Simulation summary

Compound & Case & Theory & Remark & Surface energy σ (mean of both faces) [J m⁻²] & Relative energy ΔE referenced to monoclinic P21/c bulk [meV per cation] & abs(E$_{vac}$(top face) − E$_{vac}$(bottom face)) [eV] \\
\hline
unsupported 4-cation-layer Hf$_{0.5}$Zr$_{0.5}$O$_2$ (100) slab cleaved from the centrosymmetric orthorhombic Pbcn phase & indexed with a = 4.9 Å, b = 5.7 Å, c = 5.2 Å, alternating Hf/Zr layers, no adsorbates & HSE06 on r2SCAN+rVV10 geometries & not checked against measurements; it may have no barrier to the lower form; only metastable & 1.88 & 953.6 & 0.00 \\